DFT results

[r²SCAN] low-density amorphous InGaZnO4 (5.53 g/cm³), O atom (bonded to 3 In and 1 Zn; 2.91 Å from the defect) at an O vacancy holding one H (charge -1; as H on metal; the missing O was bonded to 3 In and 1 Ga; nearest metals Zn at 1.4 Å, In at 1.8 Å, In at 2.3 Å, Ga at 3.0 Å and Ga at 3.5 Å) (remark: such values missed their lab check; a learned potential made the glass; metals trap two of the electrons, and in HSE06 such forms are almost never as stable as charge +1; includes a lasting rearrangement of the glass): ¹⁷O quadrupole coupling constant (C_Q) = 3.55 MHz, asymmetry parameter η of the electric field gradient tensor = 0.24